First-principles data

Within r2SCAN+rVV10 with HSE06 band edges, I-42m Ag2BaGeS4(110) on P63/mmc MoTe2(0001) is found to have a valence offset (film less substrate) of 0.626 eV and a conduction offset (film less substrate) of 1.04 eV. Within r2SCAN+rVV10, a Ti3AlC(110) [Pm-3m]/W2C(010) [Pbcn] stack is found to have a work of separation of 5.35 J/m², a shortest distance across of 2.02 Å and a contact potential of -1.47 eV.